crystal  system  theory  remark  molecular adsorption energy (negative if bound) [eV]
bare Cu(111) surface  (cyclopentadienyl)tris(dimethylamido)hafnium adsorbed on a full inhibitor layer of iodoethane (bound by EtI → C2H5* + I*; 2.7 per nm²), surface cell area 1.48 nm²  optB88-vdW//r²SCAN+rVV10  not checked against measurements  -0.96
amorphous HfO2 with 6.7 OH per nm²  MoO2Cl2 adsorbed on a full inhibitor layer of acetylacetone (enol) (bound by Hacac + OH* → C5H7O2* + H2O; 3.3 per nm²), 1.19 nm² cell  r²SCAN+rVV10  not checked against measurements; one patch of a glass that a learned potential made  -0.67